ωB97M-V/SMD//B3LYP-D4 gives the cleavage of the Si–O bond by aqueous OH⁻ in the Si(OSiH3)(OH)F-OSiH3 cluster model of SiO2 (3 added explicit waters, c(etchant) = 1 mol/L, along the associative path) (remark: this method missed its lab check) a relative Gibbs energy of the pre-reactive complex (25 °C, separated reactants as zero) of -28.3 kJ/mol, a Gibbs free energy of the first transition state (Si-O bond formation) relative to the separated reactants at 25 °C of 31.0 kJ/mol, a ΔGIM relative to the sum of the isolated reactants (adduct intermediate, T = 25 °C) of -28.7 kJ/mol, a free energy of the second transition state (Si–O bond breaking) relative to the isolated reactants at 25 °C of 8.6 kJ/mol and a Gibbs free energy of the product complex relative to the separated reactants at 25 °C of -23.0 kJ/mol.

r2SCAN-D4/SMD//B3LYP-D4 gives the oxidation of the Ge–Si bond in the SiGe cluster model Ge(SiH3)(OH)2-SiH3 by Cl2 in aqueous solution (3 additional explicit water molecules, 1 M etchant, single-step oxidation) (remark: this method missed its lab check) a relative Gibbs energy of the pre-reactive complex (25 °C, separated reactants as zero) of 14.3 kJ/mol, a Gibbs energy of activation Δ‡G at 25 °C referenced to the separated reactants (Ge–Cl and Si–Cl bond making, Ge–Si and Cl–Cl bond breaking) of 42.9 kJ/mol and a Gibbs free energy of the product complex relative to the separated reactants at 25 °C of -352.0 kJ/mol.

PBE0-D3(BJ)/SMD//B3LYP-D4 gives the oxidation of Si(GeH3)2(SiH3)-H (a cluster analogue of SiGe) at its Si-H bond by ethaneperoxoic acid in aqueous media (3 additional explicit water molecules, 1 M etchant, single-step oxidation) (remark: this method missed its lab check) a relative Gibbs energy of the pre-reactive complex (25 °C, separated reactants as zero) of 20.0 kJ/mol, a Gibbs energy of the transition state relative to the separated reactants (Si-O forms, H-O forms, Si-H breaks, O-O breaks and H transfer, 25 °C) of 108.3 kJ/mol and a Gibbs free energy of the product complex relative to the separated reactants at 25 °C of -378.4 kJ/mol.

r2SCAN-D4/SMD//B3LYP-D4 gives the aqueous cleavage of the Si-O bond of SiH(OH)2-OSiH3 (a cluster model of hydrogen silsesquioxane) by HF (3 further explicit waters, etchant at 1 mol/L, associative path) (remark: this method missed its lab check) a relative Gibbs energy of the pre-reactive complex (25 °C, separated reactants as zero) of 7.9 kJ/mol, a Gibbs energy of activation for TS1 measured from the separated reactants (Si-F formation and H transfer, 25 °C) of 47.7 kJ/mol, a Gibbs free energy of the first intermediate (adduct) relative to the separated reactants at 25 °C of 32.4 kJ/mol, a ΔG(separated reactants → adduct Int2) at 25 °C of 32.8 kJ/mol and a Gibbs free energy of the product complex relative to the separated reactants at 25 °C of 7.9 kJ/mol.

LC-ωPBE-D3(BJ)/SMD//B3LYP-D4 predicts that Y–O bond scission in YCl2(H2O)-OY(OH)2(H2O), a molecular model of Y2O3, via acidic hydrolysis with H3O⁺ in water (3 extra explicit H2O, [etchant] = 1 M, hydrolysis pathway) (remark: this method missed its lab check; includes the metal's uptake of water; the metal may hold too few waters; forms with a further bridge, which can be much lower, were left out) has a relative Gibbs energy of the pre-reactive complex (25 °C, separated reactants as zero) of -154.5 kJ/mol, a Gibbs energy of the activated complex for yttrium–oxygen bond rupture minus that of the isolated reactants at 25 °C of -99.0 kJ/mol and a Gibbs free energy of the product complex relative to the separated reactants at 25 °C of -102.8 kJ/mol.

r2SCAN-D4/SMD//B3LYP-D4 gives aqueous Si-N acid hydrolysis of Si(NH2)3-N(SiH3)2 (SiN cluster model) with H3O⁺ (3 added explicit waters, c(etchant) = 1 mol/L, along the associative path) (remark: this method missed its lab check) a relative Gibbs energy of the pre-reactive complex (25 °C, separated reactants as zero) of -21.4 kJ/mol, a Gibbs free energy of the first transition state (Si-O bond formation) relative to the separated reactants at 25 °C of -3.6 kJ/mol, a Gibbs free energy of the first intermediate (adduct) relative to the separated reactants at 25 °C of -22.6 kJ/mol, a G(TS2, 3 H transfers) − G(separated reactants) at 25 °C of -10.3 kJ/mol, a ΔG(separated reactants → adduct Int2) at 25 °C of -79.9 kJ/mol and a ΔG(separated reactants → TS3, 25 °C) for Si–O formation coupled with 2 H transfers of -21.4 kJ/mol.

ωB97M-V/SMD//B3LYP-D4 gives the aqueous cleavage of the Si-O bond of Si(OH)2(O⁻)-OSiH3 (a cluster model of SiO2 in an alkali) by water (helped by H3PO4) (3 added explicit waters, c(etchant) = 1 mol/L, along the associative path) (remark: this method missed its lab check) a relative Gibbs energy of the pre-reactive complex (25 °C, separated reactants as zero) of -54.3 kJ/mol, a Gibbs free energy of the first transition state (Si-O bond formation) relative to the separated reactants at 25 °C of -9.7 kJ/mol, a Gibbs free energy of the first intermediate (adduct) relative to the separated reactants at 25 °C of -14.8 kJ/mol, a ΔG(separated reactants → adduct Int2) at 25 °C of -5.3 kJ/mol, an Int3 adduct free energy vs. free reactants (25 °C) of 0.8 kJ/mol and a TS4 Gibbs energy ΔG referenced to the separate reactants at 25 °C (Si–O bond rupture) of 2.3 kJ/mol.

ωB97M-V/SMD//B3LYP-D4 predicts that Si–C bond cleavage by aqueous NH2O⁻ in the low-k organosilicate cluster model Si(OH)3-CH3 (3 added explicit waters, c(etchant) = 1 mol/L, along the associative path) (remark: this method missed its lab check) has a relative Gibbs energy of the pre-reactive complex (25 °C, separated reactants as zero) of -12.1 kJ/mol, a Gibbs free energy of the first transition state (Si-O bond formation) relative to the separated reactants at 25 °C of 25.4 kJ/mol, a ΔGIM relative to the sum of the isolated reactants (adduct intermediate, T = 25 °C) of 17.3 kJ/mol, a ΔG(isolated reactants → transition state 2) for Si–C cleavage accompanied by H transfer at 25 °C of 124.1 kJ/mol and a Gibbs free energy of the product complex relative to the separated reactants at 25 °C of -94.9 kJ/mol.

ωB97M-V/C-PCM//B3LYP-D4 predicts that the aqueous oxidation of the Si-H bond of Si(AsH2)(SiH3)(OH)-H (a cluster model of silicon with arsenic) by H2O2 (stepwise oxidative pathway, 1 M etchant, 3 added explicit waters) (remark: this method missed its lab check) has a relative Gibbs energy of the pre-reactive complex (25 °C, separated reactants as zero) of 22.7 kJ/mol, a ΔGIM relative to the sum of the isolated reactants (adduct intermediate, T = 25 °C) of 72.7 kJ/mol, a ΔG‡ of TS2 for H transfer with O–H formation, Si–H cleavage and O–O cleavage at 25 °C, measured from the separated reactants of 131.1 kJ/mol and a Gibbs free energy of the product complex relative to the separated reactants at 25 °C of -423.3 kJ/mol.

LC-ωPBE-D3(BJ)/SMD//B3LYP-D4 predicts that SiF3–OSiH3 + H2O (aqueous Si–O cleavage, SiO2 cluster model) (pure water, 3 explicit water molecules added, via the associative pathway) (remark: this method missed its lab check) has a relative Gibbs energy of the pre-reactive complex (25 °C, separated reactants as zero) of 24.6 kJ/mol, a Gibbs free energy of the first transition state (Si-O bond formation) relative to the separated reactants at 25 °C of 30.4 kJ/mol, a Gibbs free energy of the first intermediate (adduct) relative to the separated reactants at 25 °C of 8.3 kJ/mol, a ΔG(separated reactants → adduct Int2) at 25 °C of 2.6 kJ/mol, a Gibbs free energy of TS3 (Si-O bond cleavage and H transfer) relative to the separated reactants at 25 °C of 32.1 kJ/mol and a Gibbs free energy of the product complex relative to the separated reactants at 25 °C of 12.8 kJ/mol.

PBE0-D3(BJ)/SMD//B3LYP-D4 predicts that Si–N bond scission by aqueous HF/HCl in the SiN_x model cluster Si(NHSiH3)2F-NHSiH3 (3 extra explicit H2O, [preassociated etchant] = 1 M, associative mechanism) (remark: this method missed its lab check) has a relative Gibbs energy of the pre-reactive complex (25 °C, separated reactants as zero) of 16.8 kJ/mol, a Gibbs free energy of the first transition state (Si-F bond formation) relative to the separated reactants at 25 °C of 32.7 kJ/mol, a Gibbs free energy of the first intermediate (adduct) relative to the separated reactants at 25 °C of -9.4 kJ/mol, a Gibbs free energy of the second transition state (H transfer) relative to the separated reactants at 25 °C of -9.1 kJ/mol, a ΔG(separated reactants → adduct Int2) at 25 °C of -19.6 kJ/mol and a G(TS3, Si-O forming) − G(separated reactants) at 25 °C of -0.9 kJ/mol.

ωB97M-V/SMD//B3LYP-D4 predicts that the aqueous cleavage of the Si-O bond of Si(OSiH3)2(CH3)-OSiH3 (a cluster model of a low-k organosilicate) by F⁻ with NH4⁺ (3 further explicit waters, etchant at 1 mol/L, its parts already together, associative path) (remark: this method missed its lab check) has a relative Gibbs energy of the pre-reactive complex (25 °C, separated reactants as zero) of 35.3 kJ/mol, a Gibbs free energy of the first transition state (Si-F bond formation) relative to the separated reactants at 25 °C of 54.2 kJ/mol, a ΔGIM relative to the sum of the isolated reactants (adduct intermediate, T = 25 °C) of 46.8 kJ/mol, a free energy of the second transition state (Si–O bond breaking) relative to the isolated reactants at 25 °C of 76.0 kJ/mol and a Gibbs free energy of the product complex relative to the separated reactants at 25 °C of 57.9 kJ/mol.